{"formula": "Nb-Cu compound NbCu2", "sg": "P6/mmm", "case": "(11-20) facet, 4.2 Å film", "xc": "GGA-PBEsol", "surface energy γ [J m-2]": 2.3}
{"formula": "1T-niobium disulfide", "case": "zinc substituting for niobium, 25% Zn", "xc": "r2SCAN+D3(BJ)", "average DOS within approximately ±0.4 eV of the Fermi level [states/eV per atom]": 0.328}
{"formula": "La2CoCuO6 (lanthanum cobalt copper oxide)", "sg": "R-3", "case": "neutral cobalt on the copper site, 40-atom cell", "xc": "GGA-PBEsol", "remark": "doubtful", "net spin magnetic moment per cell [μ_B]": 9.109, "largest local spin magnetic moment μ_spin [μ_B]": 1.845}
{"formula": "CuS", "sg": "F-43m", "xc": "LDA", "average DOS within approximately ±0.4 eV of the Fermi level [states/eV per atom]": 0.712}
{"formula": "Mg-La-Pt-Pd compound Mg3La3Pt2Pd", "sg": "P-62m", "case": "(10-10) facet, 19.8 Å film", "xc": "WC", "average DOS within approximately ±0.2 eV of the Fermi level [states/eV per atom]": 0.830}
{"formula": "K2TlBr3 (potassium thallium bromide)", "sg": "Immm", "case": "(001) facet, 20.9 Å film", "xc": "LAK", "electron affinity χ [eV]": 1.3}
{"formula": "ordered Mg0.5Hg0.5SiP2", "sg": "I-4", "xc": "r²SCAN", "G_H [GPa]": 41.41, "isotropic Young's modulus in the Voigt–Reuss–Hill (VRH) scheme [GPa]": 106.3, "elastic tensor component C11 [GPa]": 125.1, "elastic tensor component C12 [GPa]": 59.70, "elastic tensor component C13 [GPa]": 65.79, "elastic tensor component C33 [GPa]": 107.6}
{"formula": "ordered Zr0.5Ti1.5B", "sg": "Cm", "xc": "rSCAN", "remark": "doubtful: it includes the strain energy of another functional's geometry", "E_form [eV per atom]": -0.5}